amorphous InGaZnO4, O atom (neighbours Ga at 1.84 Å (which has 3 O), In at 2.14 Å (6 O), In at 2.28 Å (6 O); 2.87 Å from the defect) at an O vacancy (charge +1; the missing O was bonded to 2 Ga and 1 Zn; nearest metals Ga at 1.8 Å, Ga at 1.8 Å, Zn at 2.4 Å, Ga at 3.9 Å and In at 3.9 Å) / r²SCAN (remark: not checked against measurements; a learned potential made the glass; this form is never the stable one in HSE06) / isotropic ¹⁷O hyperfine coupling: -32.9 MHz / principal ¹⁷O hyperfine value (smallest in size): -17.5 MHz / principal ¹⁷O hyperfine value (middle in size): -18.4 MHz / principal ¹⁷O hyperfine value (largest in size): -62.8 MHz
methylated amorphous SiO2 with 2.8 Si-CH3/nm² and 1.4 OH/nm² (model of SiOCH), reaction [C4H10O3Si]H* + Ru(EtCp)2 → [C4H10O3Si]Ru(EtCp)* + EtCpH (Ru(EtCp)2 = bis(ethylcyclopentadienyl)ruthenium) at a full inhibitor layer of butyltrihydroxysilane (bound by Si(nBu)(OH)3 → SiC4H11O3* + H*; 2.8 per nm²), 1.45 nm² supercell, gas pressure 10 Pa / transition-state theory on optB88-vdW//r2SCAN+rVV10 (remark: not checked against measurements; one patch of a glass that a learned potential made; the slab may have a lower form; with estimated vibrations) / Arrhenius activation energy of the reaction from the adsorbed state (250 °C): 2.22 eV / log10 of the rate constant of the reaction from the adsorbed state in s⁻¹ (250 °C): -8.2 / log10 of the reverse rate constant in s⁻¹ (250 °C): 5.0 / Arrhenius activation energy of desorption of the gaseous product (250 °C): 1.53 eV / log10 of the rate constant of desorption of the gaseous product in s⁻¹ (250 °C): 4.5 / log10 of the reaction probability per collision (250 °C): -17.7